First-principles data

The (101) surface plane of PdPb<sub>2</sub> (space group I4/mcm) (slab thickness = 11.3 Å) was studied in PBE, where its work function equals 3.97 eV.